DFT results

r2SCAN ΔSCF on r2SCAN+rVV10 geometries predicts that a Pd atom (bonded to 4 O) of gaseous bis(acetylacetonato)palladium (Pd(acac)2) (isolated molecule) (remark: its lab check passed, but lacked some of these elements; less sure for a transition metal in a compound) has a core-level Pd 3d5/2 binding-energy shift (relative to Pd bonded to 8 C in gaseous PdCp(allyl)) of 0.06 eV, an initial-state part of the Pd 3d5/2 shift (relative to Pd bonded to 8 C in gaseous PdCp(allyl)) of 0.19 eV and a final-state (screening) part of the Pd 3d5/2 shift (relative to Pd bonded to 8 C in gaseous PdCp(allyl)) of -0.13 eV.